First-principles data

crystal, case, theory, largest F–Re–O bond angle [deg]
gaseous ReOF3, name: trifluorooxorhenium, ωB97X-D3(BJ), 126